DFT results

SiH3(NMe2) adsorbed on Mo(110), with half a layer of O in threefold hollows (2×1), 0.89 intact molecules per nm² | r2SCAN+rVV10 (remark: at best metastable, as a reacted form is lower in r2SCAN+rVV10) | shortest interfacial H-Mo bond, adsorbate H to substrate Mo: 1.89 Å | maximum change in Si–H bond length upon adsorption: 0.133 Å | maximum change in Si–N bond length upon adsorption: -0.026 Å
fcc Cu Σ13 (510)[001] symmetric tilt GB with Ti at the boundary, areal solute density 1.02 atoms/nm² | DFT (r2SCAN) (remark: this method missed its lab check) | segregation energy at the most stable site, relative to the most stable site in bulk Cu (negative = bound): -0.86 eV